{"compound": "GeSi2O6", "space_group": "#21", "system": "under an applied pressure of 12 GPa", "method": "SevenNet-0+D3(BJ) (machine-learned potential)", "volume [Å³ per atom]": 13.3}